DFT results

r2SCAN on HSE06 geometries run on hexagonal lanthanum oxide, Si_{La}–Va_{La} pair, charge -1, spin 1/2, about C1 symmetry, nucleus: La with 7 O at 2.35 to 2.99 Å, 4.15 Å from the atom with the most spin (remark: this charge is never the stable one; the isotropic part lacks core polarization) finished: A_iso(¹³⁹La) = 2.65 MHz, anisotropic ¹³⁹La hyperfine coupling constant b (A∥ = a + 2b) = 3.39 MHz